DFT results

[transition-state theory on r²SCAN+rVV10] amorphous phase of Hf2Si2O5N2, reaction Hf-O + H2O → Hf-OH + H-O of one molecule with one Hf-O bond, at one 2.02 Å bond picked for a low transition state, with the attacked Hf bonded to 3 O and 2 N, and the leaving O to 3 Hf at angles of 122° and 133° to the bond (remark: not checked against measurements; a learned potential made the glass; other bonds change too; the attacked bond doesn't fully break; no tunnelling or back reaction): base-10 logarithm of the ZPE-inclusive rate prefactor in s⁻¹ at 25 °C = 14.5, base-10 logarithm of the ZPE-inclusive rate prefactor in s⁻¹ at 400 °C = 13.7, base-10 logarithm of the ZPE-inclusive rate prefactor in s⁻¹ at 900 °C = 13.6
[transition-state theory on r²SCAN+rVV10] porous organosilicate glass (SiCOH) with two methyl groups to three Si (modelled as Si27C18O45H54), reaction Si-CH3 + H2 → Si-H + CH4 of one molecule with one Si-CH3 bond, at one 1.84 Å bond picked as typical, with the attacked Si bonded to 3 O and 1 C, and the leaving C to 3 H and 1 Si at angles of 111°, 111° and 112° to the bond (remark: not checked against measurements; the glass is a bond-switching model; other bonds change too; no tunnelling or back reaction): base-10 logarithm of the ZPE-inclusive rate prefactor in s⁻¹ at 900 °C = 8.2
[transition-state theory on r²SCAN+rVV10] amorphous phase of Na2Si2O5, reaction Si-O + H2O → Si-OH + H-O of one molecule with one Si-O bond, at one 1.57 Å bond picked for a low transition state, with the attacked Si bonded to 4 O, and the leaving O to 1 Si and 3 Na at angles of 119°, 119° and 120° to the bond (remark: not checked against measurements; a learned potential made the glass; other bonds change too; includes the molecule's move from another atom, where it may react more easily; the attacked bond doesn't fully break; no tunnelling or back reaction): base-10 logarithm of the ZPE-inclusive rate prefactor in s⁻¹ at 25 °C = 13.3, base-10 logarithm of the ZPE-inclusive rate prefactor in s⁻¹ at 400 °C = 13.0, base-10 logarithm of the ZPE-inclusive rate prefactor in s⁻¹ at 900 °C = 12.9
[transition-state theory on r²SCAN+rVV10] borophosphosilicate glass (Si28B6P4O75, B:P:Si = 3:2:14), reaction B-O + HCl → B-Cl + H-O of one molecule with one B-O bond, at one 1.35 Å bond picked as typical, with the attacked B bonded to 3 O, and the leaving O to 1 B and 1 Si at an angle of 142° to the bond (remark: not checked against measurements; the glass is a bond-switching model; the highest of 2 saddles; no tunnelling or back reaction): base-10 logarithm of the ZPE-inclusive rate prefactor in s⁻¹ at 900 °C = 11.8
[transition-state theory on r²SCAN+rVV10] amorphous SiOCN containing 11 atomic percent hydrogen (modeled as Si40O40N18C10H14), reaction Si-C + NH3 → Si-NH2 + H-C of one molecule with one Si-C bond, at one 1.89 Å bond picked for a low transition state, with the attacked Si bonded to 2 O, 1 N and 1 C, and the leaving C to 2 H and 2 Si at angles of 101°, 111° and 118° to the bond (remark: not checked against measurements; the glass is a bond-switching model; no tunnelling or back reaction): base-10 logarithm of the ZPE-inclusive rate prefactor in s⁻¹ at 25 °C = 12.4, base-10 logarithm of the unimolecular rate constant in s⁻¹ for reaction of the pre-reactive complex at 400 °C = 2.6, log10 of the reaction rate per bond in s⁻¹ at 400 °C, in equilibrium with the gas at 1 bar = -3.6, base-10 logarithm of the ZPE-inclusive rate prefactor in s⁻¹ at 400 °C = 12.0, base-10 logarithm of the unimolecular rate constant in s⁻¹ for reaction of the pre-reactive complex at 900 °C = 6.4, log10 of the reaction rate per bond in s⁻¹ at 900 °C, in equilibrium with the gas at 1 bar = 0.2
[transition-state theory on r²SCAN+rVV10] a-SiO2 with OH:Si = 1:6 (Si36O75H6 cell), reaction Si-O + H2O → Si-OH + H-O of one molecule with one Si-O bond, at one 1.63 Å bond picked for a low transition state, with the attacked Si bonded to 4 O, and the leaving O to 2 Si at an angle of 138° to the bond (remark: not checked against measurements; the glass is a bond-switching model; no tunnelling or back reaction): base-10 logarithm of the ZPE-inclusive rate prefactor in s⁻¹ at 900 °C = 11.7
[transition-state theory on r²SCAN+rVV10] hydrogenated amorphous SiCN with 39 atomic percent hydrogen (simulated as Si36N22C28H54), reaction Si-C + CH3OH → Si-OCH3 + H-C of one molecule with one Si-C bond, at one 1.9 Å bond picked as typical, with the attacked Si bonded to 1 N and 3 C, and the leaving C to 1 H and 3 Si at angles of 104°, 110° and 121° to the bond (remark: not checked against measurements; the glass is a bond-switching model; no tunnelling or back reaction): base-10 logarithm of the ZPE-inclusive rate prefactor in s⁻¹ at 900 °C = 11.0
[transition-state theory on r²SCAN+rVV10] low-k organosilicate glass (SiCOH) with a 1:3 CH3:Si ratio (Si30C10O55H30 supercell), reaction Si-O + HF → Si-F + H-O of one molecule with one Si-O bond, at one 1.6 Å bond picked as typical, with the attacked Si bonded to 4 O, and the leaving O to 2 Si at an angle of 164° to the bond (remark: not checked against measurements; the glass is a bond-switching model; the highest of 2 saddles; a higher saddle may lie on the way; no tunnelling or back reaction): base-10 logarithm of the ZPE-inclusive rate prefactor in s⁻¹ at 25 °C = 12.9, base-10 logarithm of the unimolecular rate constant in s⁻¹ for reaction of the pre-reactive complex at 400 °C = 1.8, log10 of the reaction rate per bond in s⁻¹ at 400 °C, in equilibrium with the gas at 1 bar = -1.7, base-10 logarithm of the ZPE-inclusive rate prefactor in s⁻¹ at 400 °C = 12.3, base-10 logarithm of the unimolecular rate constant in s⁻¹ for reaction of the pre-reactive complex at 900 °C = 6.0, log10 of the reaction rate per bond in s⁻¹ at 900 °C, in equilibrium with the gas at 1 bar = 1.3
[transition-state theory on r²SCAN+rVV10] Si40C44H60 model of a-SiC:H at 42 at% H, reaction Si-Si + H2 → Si-H + H-Si of one molecule with one Si-Si bond, at one 2.4 Å bond picked as typical, with the attacked Si bonded to 3 C and 1 Si, and the leaving Si to 1 H, 1 C and 2 Si at angles of 106°, 107° and 115° to the bond (remark: not checked against measurements; the glass is a bond-switching model; other bonds change too; the highest of 2 saddles; a higher saddle may lie on the way; no tunnelling or back reaction): base-10 logarithm of the ZPE-inclusive rate prefactor in s⁻¹ at 25 °C = 10.6, base-10 logarithm of the unimolecular rate constant in s⁻¹ for reaction of the pre-reactive complex at 400 °C = -8.6, log10 of the reaction rate per bond in s⁻¹ at 400 °C, in equilibrium with the gas at 1 bar = -12.1, base-10 logarithm of the ZPE-inclusive rate prefactor in s⁻¹ at 400 °C = 10.4, base-10 logarithm of the unimolecular rate constant in s⁻¹ for reaction of the pre-reactive complex at 900 °C = -0.7, log10 of the reaction rate per bond in s⁻¹ at 900 °C, in equilibrium with the gas at 1 bar = -4.2
[transition-state theory on r²SCAN+rVV10] amorphous phase of Al2O3, reaction Al-O + HBr → Al-Br + H-O of one molecule with one Al-O bond, at one 1.74 Å bond picked as typical, with the attacked Al bonded to 4 O, and the leaving O to 3 Al at angles of 114° and 116° to the bond (remark: not checked against measurements; a learned potential made the glass; other bonds change too; the highest of 2 saddles; includes the molecule's move from another atom, where it may react more easily; the attacked bond doesn't fully break; a higher saddle may lie on the way; the search may have missed a lower form; no tunnelling or back reaction): base-10 logarithm of the ZPE-inclusive rate prefactor in s⁻¹ at 25 °C = 14.0, base-10 logarithm of the ZPE-inclusive rate prefactor in s⁻¹ at 400 °C = 13.5, base-10 logarithm of the ZPE-inclusive rate prefactor in s⁻¹ at 900 °C = 13.4
[transition-state theory on r²SCAN+rVV10] F-doped silicon oxide (SiOF) with 7 at.% F (amorphous Si36F8O68 model), reaction Si-F + H2O → Si-OH + HF of one molecule with one Si-F bond, at one 1.58 Å bond picked as typical, with the attacked Si bonded to F at 1.58, O at 1.60, O at 1.61 and O at 1.61 Å, and the leaving F to 1 Si (remark: not checked against measurements; the glass is a bond-switching model; no tunnelling or back reaction): base-10 logarithm of the ZPE-inclusive rate prefactor in s⁻¹ at 900 °C = 13.1
[transition-state theory on r²SCAN+rVV10] amorphous phase of Si4O5N2, reaction Si-O + H2O → Si-OH + H-O of one molecule with one Si-O bond, at one 1.62 Å bond picked as typical, with the attacked Si bonded to 3 O and 1 N, and the leaving O to 2 Si at an angle of 124° to the bond (remark: not checked against measurements; a learned potential made the glass; rough, as the saddle's unstable mode wasn't resolved; the attacked bond doesn't fully break; a higher saddle may lie on the way; no tunnelling or back reaction): base-10 logarithm of the ZPE-inclusive rate prefactor in s⁻¹ at 900 °C = 11.8
[transition-state theory on r²SCAN+rVV10] hybrid organosilica glass (SiCOH) with CH2 substituted for one in four bridging oxygens (simulation cell Si32C16O48H32), reaction Si-C + H2 → Si-H + H-C of one molecule with one Si-C bond, at one 1.88 Å bond picked as typical, with the attacked Si bonded to 2 O and 2 C, and the leaving C to 2 H and 2 Si at angles of 107°, 108° and 118° to the bond (remark: not checked against measurements; the glass is a bond-switching model; other bonds change too; no tunnelling or back reaction): base-10 logarithm of the ZPE-inclusive rate prefactor in s⁻¹ at 25 °C = 9.4, base-10 logarithm of the unimolecular rate constant in s⁻¹ for reaction of the pre-reactive complex at 400 °C = -13.2, log10 of the reaction rate per bond in s⁻¹ at 400 °C, in equilibrium with the gas at 1 bar = -15.8, base-10 logarithm of the ZPE-inclusive rate prefactor in s⁻¹ at 400 °C = 9.5, base-10 logarithm of the unimolecular rate constant in s⁻¹ for reaction of the pre-reactive complex at 900 °C = -3.7, log10 of the reaction rate per bond in s⁻¹ at 900 °C, in equilibrium with the gas at 1 bar = -6.3
[transition-state theory on r²SCAN+rVV10] methylated silica glass (SiCOH) with equal numbers of methyl groups and Si atoms (simulation cell Si22C22O33H66), reaction Si-CH3 + H2 → Si-H + CH4 of one molecule with one Si-CH3 bond, at one 1.84 Å bond picked as typical, with the attacked Si bonded to 3 O and 1 C, and the leaving C to 3 H and 1 Si at angles of 110°, 111° and 113° to the bond (remark: not checked against measurements; the glass is a bond-switching model; other bonds change too; no tunnelling or back reaction): base-10 logarithm of the ZPE-inclusive rate prefactor in s⁻¹ at 25 °C = 11.2, base-10 logarithm of the unimolecular rate constant in s⁻¹ for reaction of the pre-reactive complex at 400 °C = -11.7, log10 of the reaction rate per bond in s⁻¹ at 400 °C, in equilibrium with the gas at 1 bar = -16.8, base-10 logarithm of the ZPE-inclusive rate prefactor in s⁻¹ at 400 °C = 11.2, base-10 logarithm of the unimolecular rate constant in s⁻¹ for reaction of the pre-reactive complex at 900 °C = -2.1, log10 of the reaction rate per bond in s⁻¹ at 900 °C, in equilibrium with the gas at 1 bar = -6.8
[transition-state theory on r²SCAN+rVV10] B-doped silica glass with B/Si = 4/15 (simulated as Si30B8O72), reaction Si-O + HF → Si-F + H-O of one molecule with one Si-O bond, at one 1.63 Å bond picked for a low product, with the attacked Si bonded to 4 O, and the leaving O to 1 B and 1 Si at an angle of 137° to the bond (remark: not checked against measurements; the glass is a bond-switching model; no tunnelling or back reaction): base-10 logarithm of the ZPE-inclusive rate prefactor in s⁻¹ at 900 °C = 12.7
[transition-state theory on r²SCAN+rVV10] amorphous phase of Zn2SiO4, reaction Si-O + H2O → Si-OH + H-O of one molecule with one Si-O bond, at one 1.62 Å bond picked as typical, with the attacked Si bonded to 4 O, and the leaving O to 1 Si and 2 Zn at angles of 120° and 141° to the bond (remark: not checked against measurements; a learned potential made the glass; other bonds change too; the highest of 2 saddles; includes the molecule's move from another atom, where it may react more easily; rough, as the saddle's unstable mode wasn't resolved; the attacked bond doesn't fully break; no tunnelling or back reaction): base-10 logarithm of the ZPE-inclusive rate prefactor in s⁻¹ at 25 °C = 14.3, base-10 logarithm of the ZPE-inclusive rate prefactor in s⁻¹ at 400 °C = 13.5, base-10 logarithm of the ZPE-inclusive rate prefactor in s⁻¹ at 900 °C = 13.2
[transition-state theory on r²SCAN+rVV10] PSG with a cation fraction P/(P + Si) of 1/9 (model Si32P4O74), reaction P=O + HF → P(F)-OH of one molecule with one P=O bond, at one 1.45 Å bond picked as typical, with the attacked P bonded to O at 1.45, O at 1.57, O at 1.57 and O at 1.58 Å, and the double bond's O to 1 P (remark: not checked against measurements; the glass is a bond-switching model; no tunnelling or back reaction): base-10 logarithm of the ZPE-inclusive rate prefactor in s⁻¹ at 25 °C = 12.7, base-10 logarithm of the unimolecular rate constant in s⁻¹ for reaction of the pre-reactive complex at 400 °C = 2.8, log10 of the reaction rate per bond in s⁻¹ at 400 °C, in equilibrium with the gas at 1 bar = 1.5, base-10 logarithm of the ZPE-inclusive rate prefactor in s⁻¹ at 400 °C = 12.4, base-10 logarithm of the unimolecular rate constant in s⁻¹ for reaction of the pre-reactive complex at 900 °C = 6.8, log10 of the reaction rate per bond in s⁻¹ at 900 °C, in equilibrium with the gas at 1 bar = 3.3
[transition-state theory on r²SCAN+rVV10] densified amorphous SiO2 network, reaction Si-O + HF → Si-F + H-O of one molecule with one Si-O bond, at one 1.64 Å bond picked for a low product, with the attacked Si bonded to 4 O, and the leaving O to 2 Si at an angle of 123° to the bond (remark: not checked against measurements; the glass is a bond-switching model; a higher saddle may lie on the way; no tunnelling or back reaction): base-10 logarithm of the ZPE-inclusive rate prefactor in s⁻¹ at 25 °C = 14.2, base-10 logarithm of the unimolecular rate constant in s⁻¹ for reaction of the pre-reactive complex at 400 °C = 9.6, log10 of the reaction rate per bond in s⁻¹ at 400 °C, in equilibrium with the gas at 1 bar = 1.6, base-10 logarithm of the ZPE-inclusive rate prefactor in s⁻¹ at 400 °C = 13.3, base-10 logarithm of the unimolecular rate constant in s⁻¹ for reaction of the pre-reactive complex at 900 °C = 10.9, log10 of the reaction rate per bond in s⁻¹ at 900 °C, in equilibrium with the gas at 1 bar = 3.3
[transition-state theory on r²SCAN+rVV10] amorphous phase of Al2SiO5, reaction Al-O + H2O → Al-OH + H-O of one molecule with one Al-O bond, at one 1.81 Å bond picked as typical, with the attacked Al bonded to 4 O, and the leaving O to 3 Al at angles of 110° and 115° to the bond (remark: not checked against measurements; a learned potential made the glass; other bonds change too; includes the molecule's move from another atom, where it may react more easily; the attacked bond doesn't fully break; no tunnelling or back reaction): base-10 logarithm of the ZPE-inclusive rate prefactor in s⁻¹ at 25 °C = 13.9, base-10 logarithm of the ZPE-inclusive rate prefactor in s⁻¹ at 400 °C = 13.3, base-10 logarithm of the ZPE-inclusive rate prefactor in s⁻¹ at 900 °C = 13.2
[transition-state theory on r²SCAN+rVV10] amorphous Si40O70 (SiOₓ, x = 1.75), reaction Si-O + NH3 → Si-NH2 + H-O of one molecule with one Si-O bond, at one 1.63 Å bond picked for a low product, with the attacked Si bonded to 4 O, and the leaving O to 2 Si at an angle of 139° to the bond (remark: not checked against measurements; the glass is a bond-switching model; no tunnelling or back reaction): base-10 logarithm of the ZPE-inclusive rate prefactor in s⁻¹ at 25 °C = 11.1, base-10 logarithm of the unimolecular rate constant in s⁻¹ for reaction of the pre-reactive complex at 400 °C = 3.7, log10 of the reaction rate per bond in s⁻¹ at 400 °C, in equilibrium with the gas at 1 bar = 0.0, base-10 logarithm of the ZPE-inclusive rate prefactor in s⁻¹ at 400 °C = 11.0, base-10 logarithm of the unimolecular rate constant in s⁻¹ for reaction of the pre-reactive complex at 900 °C = 6.7, log10 of the reaction rate per bond in s⁻¹ at 900 °C, in equilibrium with the gas at 1 bar = 2.1
[transition-state theory on r²SCAN+rVV10] amorphous Si2N2O, reaction Si-N + HF → Si-F + H-N of one molecule with one Si-N bond, at one 1.75 Å bond picked as typical, with the attacked Si bonded to 2 O and 2 N, and the leaving N to 3 Si at angles of 131° and 132° to the bond (remark: not checked against measurements; a learned potential made the glass; rough, as the saddle's unstable mode wasn't resolved; no tunnelling or back reaction): base-10 logarithm of the ZPE-inclusive rate prefactor in s⁻¹ at 25 °C = 12.6, base-10 logarithm of the unimolecular rate constant in s⁻¹ for reaction of the pre-reactive complex at 400 °C = 0.0, log10 of the reaction rate per bond in s⁻¹ at 400 °C, in equilibrium with the gas at 1 bar = -4.3, base-10 logarithm of the ZPE-inclusive rate prefactor in s⁻¹ at 400 °C = 12.1, base-10 logarithm of the unimolecular rate constant in s⁻¹ for reaction of the pre-reactive complex at 900 °C = 5.0, log10 of the reaction rate per bond in s⁻¹ at 900 °C, in equilibrium with the gas at 1 bar = -0.3
[transition-state theory on r²SCAN+rVV10] amorphous phase of HfSiO4, reaction Hf-O + H2 → Hf-H + H-O of one molecule with one Hf-O bond, at one 2.1 Å bond picked for a low transition state, with the attacked Hf bonded to 5 O, and the leaving O to 3 Hf at angles of 97° and 108° to the bond (remark: not checked against measurements; a learned potential made the glass; rough, as the saddle's unstable mode wasn't resolved; the attacked bond doesn't fully break; no tunnelling or back reaction): base-10 logarithm of the ZPE-inclusive rate prefactor in s⁻¹ at 25 °C = 12.1, base-10 logarithm of the ZPE-inclusive rate prefactor in s⁻¹ at 400 °C = 11.9, base-10 logarithm of the ZPE-inclusive rate prefactor in s⁻¹ at 900 °C = 11.7
[transition-state theory on r²SCAN+rVV10] H-free amorphous silicon oxycarbide with 9 at.% C (Si42C10O64 model), reaction Si-O + HCl → Si-Cl + H-O of one molecule with one Si-O bond, at one 1.66 Å bond picked as typical, with the attacked Si bonded to 3 O and 1 C, and the leaving O to 2 Si at an angle of 129° to the bond (remark: not checked against measurements; the glass is a bond-switching model; no tunnelling or back reaction): base-10 logarithm of the ZPE-inclusive rate prefactor in s⁻¹ at 25 °C = 11.0, base-10 logarithm of the unimolecular rate constant in s⁻¹ for reaction of the pre-reactive complex at 400 °C = -5.3, log10 of the reaction rate per bond in s⁻¹ at 400 °C, in equilibrium with the gas at 1 bar = -8.9, base-10 logarithm of the ZPE-inclusive rate prefactor in s⁻¹ at 400 °C = 11.2, base-10 logarithm of the unimolecular rate constant in s⁻¹ for reaction of the pre-reactive complex at 900 °C = 1.7, log10 of the reaction rate per bond in s⁻¹ at 900 °C, in equilibrium with the gas at 1 bar = -3.0
[transition-state theory on r²SCAN+rVV10] amorphous silicon nitride with 20 at.% incorporated H (SiN:H, simulated as Si44N62H26), reaction Si-N + HF → Si-F + H-N of one molecule with one Si-N bond, at one 1.76 Å bond picked as typical, with the attacked Si bonded to 4 N, and the leaving N to 3 Si at angles of 120° and 122° to the bond (remark: not checked against measurements; the glass is a bond-switching model; the highest of 2 saddles; rough, as the saddle's unstable mode wasn't resolved; the attacked bond doesn't fully break; a higher saddle may lie on the way; no tunnelling or back reaction): base-10 logarithm of the ZPE-inclusive rate prefactor in s⁻¹ at 25 °C = 11.9, base-10 logarithm of the unimolecular rate constant in s⁻¹ for reaction of the pre-reactive complex at 400 °C = 5.0, log10 of the reaction rate per bond in s⁻¹ at 400 °C, in equilibrium with the gas at 1 bar = 0.3, base-10 logarithm of the ZPE-inclusive rate prefactor in s⁻¹ at 400 °C = 12.2, base-10 logarithm of the unimolecular rate constant in s⁻¹ for reaction of the pre-reactive complex at 900 °C = 8.2, log10 of the reaction rate per bond in s⁻¹ at 900 °C, in equilibrium with the gas at 1 bar = 2.3